Calculations on orthorhombic Pt5Cu3 (Cmmm, #65) with PBEsol+SOC yield a density of states N(E) averaged over approximately E_F ± 0.2 eV of 0.895 states/eV per atom.